Computed values

When orthorhombic Cd2HgS2Se [Cmc2_1] is calculated with a model fitted to full electron-phonon transport (PBEsol, on bands fitted to HSE06's), the optimized power factor S²σ for electron doping (directional mean, model calibrated on full matrix elements) is 5.5 μW/(cm K²).

When hexagonal LiPSr [P6_3/mmc] is calculated with a model fitted to full electron-phonon transport (PBEsol, on bands fitted to HSE06's), the optimized power factor S²σ for electron doping (directional mean, model calibrated on full matrix elements) is 10 μW/(cm K²).